{"compound": "interstitial H near the interface of Al2O3 on In0.5Ga0.5As(110)", "system": "0.1 Å into the In0.5Ga0.5As from interface 2, the lower (110) face of In0.5Ga0.5As against Al2O3, bonded to 1 As at charge +1, bonded to 1 Ga at charge -1", "method": "TASK", "remark": "one site in one model; shallow levels aren't counted; its depth differs with its charge", "thermodynamically stable charge state for EF at the In0.5Ga0.5As valence band maximum [e]": 1, "equilibrium charge state with EF at the conduction band edge of In0.5Ga0.5As [e]": -1}